Computed values

C54 TiGe₂ by r²SCAN → density of states within about 0.2 eV of the Fermi level 0.337 states/eV per atom
rhombohedral ordered Hg₀.₄Zn₀.₆S₀.₄Te₀.₆ in #160, under biaxial strain of -0.5% in the (101̄0) plane by PET-OMat-S (machine-learned potential) → lowest optical phonon at the zone centre (negative if imaginary) 16.28 cm⁻¹